Calculated properties

Q: What does DD-RSH-CAM give for Ge_Mg in tetragonal ordered Mg0.5Zn0.5Se (P-4m2) (chemically ordered alloy)?
A: The minimum Ge–Se interatomic distance in charge state +2 is 2.37 angstrom, the Ge off-site displacement, q = +2 is 0.01 angstrom, the minimum Ge–Se interatomic distance in charge state 0 is 2.68 angstrom and the Ge off-site displacement, q = 0 is 0.03 angstrom.

Q: What does DFT-HSE06 give for Ge_Se in cubic ordered Mg0.125Zn0.875Se (F-43m) (ordered-alloy host, Wyckoff position 16e, coordinated by 4 Zn atoms (mean bond length 2.47 Å))?
A: The minimum Ge–Se interatomic distance in charge state +4 is 2.56 angstrom, the Ge off-site displacement, q = +4 is 1.99 angstrom, the minimum Ge–Zn interatomic distance in charge state +2 is 2.43 angstrom, the Ge off-site displacement, q = +2 is 1.14 angstrom, the minimum Ge–Zn interatomic distance in charge state +1 is 2.66 angstrom and the Ge off-site displacement, q = +1 is 0.02 angstrom.